At the vdW-DF3-opt1 level, the (110) surface plane of tetragonal TiNi2Cu in P4/mmm (4.3-Å-thick slab) shows a density of states within about 0.2 eV of the Fermi energy of 0.537 states/eV per atom.